Relaxed structures from a DFT study of interstitial O at the coincidence interface of Al3Sc(111) with N-terminated wurtzite AlN(000-1)

They can include metastable forms and reference structures, such as a clean host or a free molecule. Learned potentials proposed many of the starting structures, and made any amorphous part.

A periodic cell (Al133N52OSc27), relaxed in r2SCAN with the first 42 atoms held:
213
Lattice="11.5584 0 0 -5.7792 10.0099 0 0.4357 -1.8215 26.6868" pbc="T T T"
Al 9.463 2.091 21.524
N 1.896 -0.734 21.646
N 5.02 0.044 21.645
N 8.093 0.797 21.587
N -0.288 1.554 21.588
N 5.932 3.157 21.632
N -2.54 3.924 21.591
N 0.586 4.606 21.641
N 3.678 5.422 21.628
N -1.651 6.96 21.646
N 4.521 8.515 21.634
N 2.839 2.342 21.706
N 6.767 6.238 21.708
N 1.432 7.695 21.701
Al 0.093 -0.245 22.242
Al 3.24 0.523 22.241
Al 6.345 1.363 22.238
Al 4.173 3.673 22.249
Al -1.172 5.153 22.244
Al 1.919 5.875 22.246
Al 4.947 6.727 22.242
Al -3.413 7.491 22.241
Al -0.34 8.261 22.237
Al 8.54 -0.987 22.253
Al 1.031 2.829 22.266
Al 7.252 4.425 22.26
Al 2.216 -0.417 24.783
Al 5.123 -0.433 24.786
Al 5.075 4.538 24.823
Al 2.209 4.629 24.821
Al -2.12 7.066 24.789
Al 3.72 7.064 24.816
Al 8.05 -0.421 24.884
Al 10.939 -0.405 24.853
Al 6.552 2.018 24.858
Al 0.74 2.106 24.886
Sc 3.612 2.074 24.883
Al 7.989 4.525 24.888
Al -0.712 4.599 24.859
Sc 6.587 7.032 24.88
Sc 0.801 7.121 24.885
Sc 9.444 2.069 24.973
Al 3.227 2.213 0.535
Al 1.764 4.746 0.537
Al 4.666 4.708 0.519
Al 0.319 7.234 0.52
Al 6.098 7.204 0.535
Al -3.996 9.737 0.534
Al -1.124 9.728 0.534
Al 1.804 9.726 0.537
Al 4.682 9.734 0.518
Sc 0.358 2.245 0.573
Sc 6.12 2.186 0.575
Al 9.022 2.211 0.572
Al -1.117 4.746 0.575
Al 7.538 4.708 0.572
Sc -2.591 7.235 0.579
Sc 3.222 7.226 0.576
Sc 3.215 0.548 2.912
Al 6.108 0.542 2.917
Sc 9.001 0.539 2.912
Al 0.33 0.55 2.913
Al 4.662 3.043 2.919
Al 7.55 3.046 2.938
Al -1.117 3.059 2.933
Al 1.773 3.059 2.909
Sc 6.094 5.55 2.911
Al -2.572 5.556 2.94
Sc 0.326 5.569 2.912
Al 3.211 5.558 2.92
Al 4.659 8.049 2.919
Al -4.016 8.054 2.917
Al -1.126 8.06 2.924
Al 1.773 8.058 2.921
Al 1.758 1.384 5.267
Al 4.66 1.38 5.281
Al 7.548 1.368 5.291
Al 10.424 1.371 5.28
Al 0.32 3.908 5.275
Sc 3.203 3.885 5.267
Al 6.092 3.889 5.293
Sc 8.986 3.884 5.324
Al -1.123 6.39 5.298
Al 1.766 6.388 5.297
Al 4.65 6.384 5.293
Al 7.529 6.384 5.295
Al -2.573 8.88 5.288
Sc 0.323 8.887 5.276
Al 3.208 8.877 5.289
Sc 6.099 8.883 5.27
Al 10.401 -0.262 7.62
Al 3.221 2.167 7.636
Sc 0.303 2.283 7.585
Al 4.665 4.689 7.646
Al 4.592 -0.295 7.662
Al 7.5 -0.32 7.681
Al 1.778 -0.238 7.68
Sc 6.136 2.185 7.653
Al 8.978 2.211 7.686
Al -1.137 4.721 7.701
Al 1.802 4.693 7.673
Al 7.535 4.707 7.702
Sc -2.629 7.192 7.671
Al 0.29 7.197 7.654
Sc 3.205 7.21 7.7
Al 6.081 7.239 7.659
Al 0.285 0.665 9.766
Al 4.668 2.849 9.902
Al -1.233 8.049 9.911
Al 5.901 0.37 10.016
Al 1.986 2.91 10.024
Al 3.276 5.484 10.033
Al 1.679 7.982 10.041
Al -4.15 8.283 10.009
Sc 8.848 0.54 10.089
Al -1.149 3.033 10.063
Al 7.539 3.045 10.133
Sc 0.384 5.427 10.085
Sc 6.123 5.59 10.055
Al 4.651 8.135 10.066
Al -2.576 5.564 10.172
O -3.839 8.898 11.832
Sc 3.273 0.571 11.968
Sc 0.029 -0.355 12.279
Al 6.356 1.561 12.337
Sc 3.834 3.839 12.296
Sc -0.003 8.384 12.31
Al 9.403 2.205 12.444
Al 0.75 2.738 12.365
Al 7.424 4.45 12.419
Al -1.238 4.963 12.442
Al 1.946 6.185 12.425
Al 4.78 6.628 12.417
Al -3.057 7.338 12.389
Al 2.947 8.856 12.429
N 3.244 0.55 14.171
N 6.381 1.347 14.288
N 0.998 2.87 14.313
N 7.247 4.422 14.342
N -3.394 7.461 14.281
N 8.589 -0.98 14.384
N 0.137 -0.23 14.38
N 9.453 2.079 14.379
N 4.112 3.642 14.356
N -1.184 5.163 14.37
N 1.908 5.943 14.375
N 5.028 6.713 14.359
N -0.288 8.271 14.373
Al 1.943 -0.735 14.814
Al 5.01 0.069 14.807
Al 2.786 2.323 14.806
Al 5.898 3.144 14.836
Al 6.806 6.216 14.845
Al 8.134 0.806 14.88
Al -0.323 1.568 14.87
Al -2.534 3.885 14.872
Al 0.591 4.66 14.867
Al 3.684 5.44 14.889
Al -1.612 6.972 14.858
Al 1.481 7.739 14.891
Al 4.582 8.498 14.89
N 1.936 -0.737 16.729
N 5.012 0.06 16.726
N 2.796 2.328 16.722
N 5.912 3.129 16.745
N 8.13 0.814 16.807
N -0.321 1.582 16.799
N -2.536 3.884 16.803
N 0.587 4.65 16.771
N 3.688 5.431 16.787
N 6.805 6.215 16.75
N -1.643 6.971 16.761
N 1.464 7.734 16.783
N 4.574 8.499 16.786
Al 8.573 -1.006 17.302
Al 0.147 -0.238 17.266
Al 3.243 0.553 17.293
Al 6.332 1.337 17.283
Al 9.464 2.093 17.337
Al 1.042 2.86 17.288
Al 4.125 3.622 17.275
Al 7.23 4.422 17.285
Al -1.185 5.182 17.287
Al 1.908 5.941 17.312
Al 5.028 6.708 17.309
Al -3.417 7.481 17.297
Al -0.315 8.266 17.28
N 8.552 -1.019 19.2
N 0.144 -0.25 19.173
N 3.237 0.551 19.2
N 6.319 1.333 19.181
N 1.063 2.854 19.19
N 4.132 3.625 19.188
N 7.221 4.44 19.188
N -1.181 5.192 19.186
N 1.902 5.933 19.211
N 5.016 6.713 19.21
N -3.426 7.478 19.205
N -0.317 8.263 19.196
N 9.465 2.092 19.334
Al 1.913 -0.742 19.745
Al 5.007 0.039 19.744
Al 8.047 0.74 19.682
Al -0.211 1.54 19.681
Al 5.907 3.139 19.738
Al -2.561 3.995 19.683
Al 0.587 4.64 19.747
Al 3.683 5.422 19.734
Al -1.643 6.98 19.741
Al 4.558 8.503 19.739
Al 2.83 2.347 19.773
Al 6.779 6.227 19.775
Al 1.443 7.709 19.767

A periodic cell (Al133N52OSc27), relaxed in r2SCAN with the first 42 atoms held:
213
Lattice="11.5584 0 0 -5.7792 10.0099 0 0.4357 -1.8215 26.6868" pbc="T T T"
Al 9.463 2.091 21.524
N 1.896 -0.734 21.646
N 5.02 0.044 21.645
N 8.093 0.797 21.587
N -0.288 1.554 21.588
N 5.932 3.157 21.632
N -2.54 3.924 21.591
N 0.586 4.606 21.641
N 3.678 5.422 21.628
N -1.651 6.96 21.646
N 4.521 8.515 21.634
N 2.839 2.342 21.706
N 6.767 6.238 21.708
N 1.432 7.695 21.701
Al 0.093 -0.245 22.242
Al 3.24 0.523 22.241
Al 6.345 1.363 22.238
Al 4.173 3.673 22.249
Al -1.172 5.153 22.244
Al 1.919 5.875 22.246
Al 4.947 6.727 22.242
Al -3.413 7.491 22.241
Al -0.34 8.261 22.237
Al 8.54 -0.987 22.253
Al 1.031 2.829 22.266
Al 7.252 4.425 22.26
Al 2.216 -0.417 24.783
Al 5.123 -0.433 24.786
Al 5.075 4.538 24.823
Al 2.209 4.629 24.821
Al -2.12 7.066 24.789
Al 3.72 7.064 24.816
Al 8.05 -0.421 24.884
Al 10.939 -0.405 24.853
Al 6.552 2.018 24.858
Al 0.74 2.106 24.886
Sc 3.612 2.074 24.883
Al 7.989 4.525 24.888
Al -0.712 4.599 24.859
Sc 6.587 7.032 24.88
Sc 0.801 7.121 24.885
Sc 9.444 2.069 24.973
Al 3.237 2.219 0.538
Al 4.676 4.715 0.523
Al 1.775 4.752 0.54
Al 0.33 7.239 0.522
Al 6.109 7.211 0.543
Al -3.986 9.743 0.538
Al -1.112 9.733 0.538
Al 1.814 9.732 0.539
Al 4.693 9.74 0.523
Sc 0.369 2.25 0.583
Sc 6.132 2.194 0.577
Al 9.035 2.218 0.576
Al 7.55 4.715 0.578
Al -1.107 4.75 0.578
Sc -2.58 7.242 0.582
Sc 3.235 7.233 0.578
Al 0.351 0.563 2.934
Sc 3.234 0.561 2.918
Al 6.13 0.553 2.916
Sc 9.025 0.552 2.92
Al -1.094 3.067 2.949
Al 1.791 3.068 2.923
Al 4.68 3.055 2.919
Al 7.573 3.057 2.942
Al -2.55 5.565 2.945
Sc 0.347 5.577 2.92
Al 3.231 5.569 2.925
Sc 6.114 5.563 2.922
Al -3.998 8.069 2.926
Al -1.108 8.07 2.925
Al 1.795 8.069 2.923
Al 4.68 8.065 2.931
Al 1.786 1.404 5.297
Al 4.69 1.399 5.276
Al 7.585 1.379 5.292
Al 10.462 1.39 5.314
Al 0.351 3.907 5.307
Sc 3.234 3.904 5.269
Al 6.121 3.904 5.294
Sc 9.015 3.898 5.337
Al -1.088 6.399 5.303
Al 1.793 6.407 5.301
Al 4.674 6.405 5.3
Al 7.556 6.4 5.3
Al -2.543 8.897 5.291
Sc 0.35 8.903 5.272
Al 3.24 8.903 5.307
Sc 6.129 8.906 5.304
Al 4.632 -0.28 7.646
Al 3.275 2.184 7.625
Sc 6.173 2.198 7.627
Sc -2.584 7.195 7.649
Al 7.53 -0.301 7.684
Al 1.837 -0.215 7.725
Al 10.44 -0.244 7.665
Al 9.014 2.22 7.714
Sc 0.344 2.269 7.701
Al -1.094 4.728 7.712
Al 1.82 4.728 7.667
Al 4.695 4.715 7.654
Al 7.558 4.722 7.7
Al 0.325 7.221 7.657
Sc 3.236 7.242 7.701
Al 6.121 7.261 7.689
Al 4.739 2.894 9.865
Al 2.106 3.084 9.926
Al -1.258 8.111 9.896
Al 5.917 0.391 10.023
Al 0.394 0.674 9.996
Al 3.321 5.548 10.042
Al 1.706 8.015 10.041
Al -4.052 8.244 9.977
Sc 8.893 0.556 10.109
Al 7.545 3.076 10.075
Al -2.554 5.546 10.122
Sc 0.403 5.463 10.105
Sc 6.164 5.643 10.082
Al 4.676 8.155 10.067
Al -1.149 3.056 10.169
O 1.018 1.031 11.801
Sc 3.18 0.592 11.954
Sc 0.19 -0.755 12.342
Al 6.396 1.573 12.343
Al 0.95 2.835 12.307
Sc 3.883 3.819 12.277
Al -3.134 7.349 12.302
Sc -0.005 8.386 12.296
Al 9.193 2.269 12.426
Al 7.383 4.419 12.428
Al -1.281 4.97 12.426
Al 1.942 6.194 12.435
Al 4.728 6.571 12.407
Al 2.979 8.851 12.439
N 3.232 0.541 14.161
N 0.96 2.833 14.244
N -3.426 7.46 14.248
N 6.364 1.335 14.295
N 9.446 2.071 14.339
N -1.204 5.155 14.348
N 0.123 -0.267 14.395
N 4.101 3.64 14.354
N 7.225 4.421 14.36
N 1.889 5.93 14.379
N 5.009 6.713 14.353
N -0.309 8.265 14.357
N 2.794 9.024 14.393
Al 1.942 -0.741 14.827
Al 4.995 0.062 14.806
Al 2.772 2.319 14.778
Al 5.882 3.135 14.839
Al 0.568 4.64 14.843
Al 6.784 6.212 14.841
Al -1.636 6.968 14.831
Al 8.123 0.798 14.874
Al -0.344 1.537 14.852
Al -2.551 3.878 14.863
Al 3.668 5.431 14.885
Al 1.46 7.732 14.884
Al 4.555 8.488 14.912
N 1.93 -0.744 16.733
N 5 0.053 16.724
N 2.776 2.323 16.702
N 5.897 3.122 16.748
N 0.573 4.633 16.75
N 6.793 6.214 16.748
N -1.66 6.963 16.741
N 8.122 0.811 16.802
N -0.333 1.573 16.782
N -2.546 3.874 16.794
N 3.677 5.425 16.784
N 1.446 7.728 16.778
N 4.558 8.49 16.8
Al 8.556 -1.011 17.302
Al 0.137 -0.246 17.262
Al 3.234 0.552 17.291
Al 6.323 1.331 17.28
Al 9.456 2.088 17.336
Al 1.028 2.85 17.284
Al 4.11 3.616 17.269
Al 7.219 4.417 17.277
Al -1.196 5.174 17.275
Al 1.894 5.931 17.3
Al 5.016 6.7 17.313
Al -3.427 7.473 17.299
Al -0.331 8.259 17.274
N 8.543 -1.023 19.199
N 0.138 -0.252 19.17
N 3.231 0.551 19.197
N 6.314 1.329 19.178
N 1.056 2.85 19.185
N 4.123 3.62 19.184
N 7.216 4.437 19.183
N -1.187 5.189 19.177
N 1.893 5.927 19.203
N 5.01 6.707 19.212
N -3.431 7.474 19.205
N -0.327 8.258 19.192
N 9.461 2.089 19.331
Al 1.909 -0.744 19.744
Al 5.001 0.036 19.743
Al 8.041 0.738 19.683
Al -0.216 1.535 19.682
Al 5.901 3.136 19.736
Al -2.567 3.993 19.682
Al 0.581 4.636 19.746
Al 3.676 5.417 19.733
Al -1.648 6.976 19.742
Al 4.552 8.5 19.737
Al 2.824 2.344 19.774
Al 6.774 6.223 19.775
Al 1.435 7.704 19.765

A periodic cell (Al133N52OSc27), relaxed in r2SCAN with the first 42 atoms held:
213
Lattice="11.5584 0 0 -5.7792 10.0099 0 0.4357 -1.8215 26.6868" pbc="T T T"
Al 9.463 2.091 21.524
N 1.896 -0.734 21.646
N 5.02 0.044 21.645
N 8.093 0.797 21.587
N -0.288 1.554 21.588
N 5.932 3.157 21.632
N -2.54 3.924 21.591
N 0.586 4.606 21.641
N 3.678 5.422 21.628
N -1.651 6.96 21.646
N 4.521 8.515 21.634
N 2.839 2.342 21.706
N 6.767 6.238 21.708
N 1.432 7.695 21.701
Al 0.093 -0.245 22.242
Al 3.24 0.523 22.241
Al 6.345 1.363 22.238
Al 4.173 3.673 22.249
Al -1.172 5.153 22.244
Al 1.919 5.875 22.246
Al 4.947 6.727 22.242
Al -3.413 7.491 22.241
Al -0.34 8.261 22.237
Al 8.54 -0.987 22.253
Al 1.031 2.829 22.266
Al 7.252 4.425 22.26
Al 2.216 -0.417 24.783
Al 5.123 -0.433 24.786
Al 5.075 4.538 24.823
Al 2.209 4.629 24.821
Al -2.12 7.066 24.789
Al 3.72 7.064 24.816
Al 8.05 -0.421 24.884
Al 10.939 -0.405 24.853
Al 6.552 2.018 24.858
Al 0.74 2.106 24.886
Sc 3.612 2.074 24.883
Al 7.989 4.525 24.888
Al -0.712 4.599 24.859
Sc 6.587 7.032 24.88
Sc 0.801 7.121 24.885
Sc 9.444 2.069 24.973
Al 3.236 2.225 0.535
Al 4.675 4.722 0.519
Al 1.773 4.759 0.536
Al 0.329 7.246 0.52
Al 6.107 7.218 0.538
Al -3.987 9.75 0.534
Al -1.114 9.741 0.534
Al 1.814 9.739 0.536
Al 4.692 9.746 0.519
Sc 6.13 2.2 0.572
Al 9.033 2.223 0.573
Sc 0.368 2.258 0.578
Al 7.548 4.722 0.572
Al -1.108 4.758 0.574
Sc -2.581 7.249 0.579
Sc 3.232 7.24 0.576
Al 0.349 0.576 2.923
Sc 3.23 0.574 2.912
Al 6.126 0.565 2.91
Sc 9.024 0.563 2.912
Al -1.095 3.079 2.94
Al 1.789 3.082 2.916
Al 4.676 3.068 2.913
Al 7.572 3.068 2.933
Al -2.553 5.579 2.94
Sc 0.344 5.588 2.911
Al 3.227 5.582 2.921
Sc 6.111 5.576 2.912
Al -3.999 8.08 2.917
Al -1.109 8.083 2.92
Al 1.793 8.08 2.92
Al 4.677 8.076 2.92
Al 1.781 1.417 5.288
Al 4.683 1.414 5.267
Al 7.588 1.397 5.274
Al 10.46 1.406 5.3
Al 0.35 3.927 5.294
Sc 3.229 3.915 5.268
Al 6.12 3.926 5.278
Sc 9.014 3.915 5.324
Al -1.093 6.419 5.293
Al 1.787 6.42 5.295
Al 4.668 6.424 5.289
Al 7.554 6.418 5.294
Al -2.549 8.914 5.282
Sc 0.349 8.922 5.269
Al 3.234 8.915 5.296
Sc 6.12 8.916 5.278
Al 4.629 -0.246 7.638
Sc 6.19 2.223 7.581
Al 4.717 4.761 7.619
Al 0.314 7.254 7.647
Al 7.529 -0.28 7.673
Al 1.813 -0.201 7.665
Al 10.454 -0.222 7.657
Al 3.267 2.208 7.676
Al 9.022 2.25 7.7
Sc 0.348 2.307 7.672
Al -1.104 4.758 7.7
Al 1.815 4.751 7.658
Al 7.571 4.756 7.689
Sc -2.59 7.231 7.658
Sc 3.228 7.255 7.701
Al 6.118 7.3 7.683
Al 4.793 3.039 9.759
Al 0.389 0.669 9.914
Al -1.285 8.17 9.912
Al 5.894 0.453 10.023
Al 2.052 3.074 10.016
Al 1.698 8.057 10.032
Al 4.662 8.193 10.046
Al -4.051 8.344 10.016
Sc 8.871 0.578 10.087
Al 7.563 3.098 10.058
Sc 0.365 5.542 10.053
Al 3.304 5.54 10.065
Al -2.544 5.576 10.142
Sc 6.19 5.7 10.089
Al -1.085 3.075 10.171
O 2.428 2.505 11.843
Sc 3.238 0.512 11.967
Sc 0.07 -0.555 12.323
Sc 4.05 3.777 12.269
Al -3.224 7.351 12.318
Sc 0.006 8.402 12.295
Al 6.384 1.593 12.367
Al 9.305 2.198 12.449
Al 0.69 2.594 12.407
Al 7.373 4.378 12.437
Al -1.249 4.957 12.419
Al 1.934 6.184 12.418
Al 4.776 6.659 12.418
Al 2.968 8.866 12.436
N 3.234 0.539 14.17
N 6.373 1.318 14.319
N 0.97 2.826 14.305
N -1.198 5.148 14.343
N -3.424 7.442 14.26
N 0.122 -0.26 14.397
N 9.441 2.061 14.38
N 4.105 3.625 14.361
N 7.237 4.41 14.369
N 1.895 5.919 14.36
N 5.004 6.687 14.364
N -0.309 8.252 14.354
N 2.789 9.015 14.396
Al 1.937 -0.751 14.808
Al 4.998 0.05 14.81
Al 2.775 2.311 14.81
Al 5.893 3.121 14.846
Al 6.785 6.197 14.849
Al -1.635 6.957 14.833
Al 8.122 0.787 14.895
Al -0.346 1.534 14.885
Al -2.545 3.87 14.873
Al 0.576 4.633 14.851
Al 3.665 5.413 14.89
Al 1.461 7.72 14.883
Al 4.556 8.474 14.9
N 1.929 -0.752 16.727
N 5 0.043 16.729
N 2.784 2.316 16.722
N -1.658 6.957 16.744
N 8.123 0.801 16.819
N -0.333 1.565 16.808
N 5.901 3.115 16.755
N -2.541 3.871 16.804
N 0.575 4.634 16.758
N 3.674 5.416 16.788
N 6.793 6.206 16.754
N 1.448 7.718 16.777
N 4.56 8.483 16.793
Al 8.559 -1.021 17.304
Al 0.139 -0.256 17.267
Al 3.234 0.539 17.294
Al 6.322 1.323 17.285
Al 9.456 2.082 17.345
Al 1.031 2.847 17.288
Al 4.115 3.61 17.279
Al 7.222 4.412 17.282
Al -1.194 5.171 17.282
Al 1.895 5.926 17.309
Al 5.015 6.693 17.312
Al -3.426 7.469 17.297
Al -0.329 8.251 17.276
N 8.544 -1.029 19.201
N 0.139 -0.259 19.174
N 3.23 0.544 19.201
N 6.313 1.325 19.183
N 1.057 2.848 19.189
N 4.125 3.618 19.19
N 7.217 4.434 19.187
N -1.186 5.187 19.183
N 1.895 5.924 19.209
N 5.01 6.704 19.212
N -3.43 7.471 19.204
N -0.324 8.253 19.194
N 9.46 2.086 19.337
Al 1.909 -0.749 19.745
Al 5.001 0.033 19.743
Al 8.042 0.733 19.682
Al -0.215 1.532 19.68
Al 5.903 3.133 19.738
Al -2.566 3.991 19.683
Al 0.582 4.634 19.747
Al 3.677 5.415 19.734
Al -1.648 6.973 19.742
Al 4.552 8.495 19.739
Al 2.825 2.34 19.774
Al 6.774 6.22 19.774
Al 1.436 7.701 19.767
